DFT results

Pt<sub>2</sub>Si<sub>3</sub> [P6<sub>3</sub>/mmc], (0001) in-plane biaxial strain of +2.4% by GGA-PBE -> volume 16.8 Å³/atom
Co<sub>3</sub>NiSi<sub>8</sub> [C2/m], +1% biaxial strain in (001), no Poisson relaxation by GGA-PBEsol -> mean distance to the nearest neighbour 2.308 Å, shortest distance from Ni to its first shell of neighbours 2.337 Å, longest distance from Ni to its first shell of neighbours 2.347 Å
MoOSe [P4/nmm] by GGA-PBEsol -> density 7.095 g/cm³, mean distance to the nearest neighbour 2.281 Å, lattice constant a 3.277 Å, lattice constant c 8.320 Å, mean distance from the Mo site to its 4 nearest neighbours 2.078 Å
SnGeSi<sub>4</sub> [P3m1] by PET-MAD-S 1.6 (machine-learned potential) -> bulk modulus 73 GPa
Na<sub>2</sub>AgCrO<sub>3</sub> [P-1] by PBE+U -> volume 13.4 Å³/atom
Cs2FBr [Fm-3m] by GGA-PBEsol -> density 4.697 g/cm³, mean distance to the nearest neighbour 3.473 Å, lattice constant a 8.019 Å, mean distance from the F site to its 8 nearest neighbours 3.473 Å
LaIrIn5 [P4/mmm], +1.6% biaxial strain in the (001) plane by GGA-PBEsol -> strain normal to the (001) plane -1.335 %
NaAuBr<sub>2</sub> [R-3m], external pressure of 1 GPa by GGA-PBEsol -> electron effective mass 0.23 m_e
BaSr2Sb2 [Cmc21] by PET-OMat-S (machine-learned potential) -> formation energy -1.00 eV/atom
HfZr2TaTe8 [P2/m] by PBE+D3(BJ) -> formation energy -0.71 eV/atom
SnVSe<sub>4</sub> [Pc] by GGA-PBEsol -> magnetic moment 0.17 μB/atom
wurtzite LiF [P6<sub>3</sub>mc] by GGA-PBE -> lowest optical phonon at the zone centre (negative if imaginary) 143.5 cm⁻¹
hexagonal close-packed Li by SevenNet-l3i5 (machine-learned potential) (remark: without LO-TO splitting) -> highest zone-center phonon 269 cm-1
GeSi<sub>5</sub> [I-4m2] by GGA-PBEsol -> lattice constant a 3.868 Å, lattice constant c 16.40 Å, density 2.883 g/cm³, mean distance to the nearest neighbour 2.362 Å
AlTaO<sub>4</sub> [C2/m], uniaxial strain ∥ [010]: +4.5% by HSE06@PBE -> calculated smallest direct gap 6.063 eV
ZnCdC<sub>2</sub>O<sub>6</sub> [R-3] by r²SCAN -> lattice constant a 4.804 Å, lattice constant c 15.63 Å, density 4.749 g/cm³, mean distance to the nearest neighbour 1.474 Å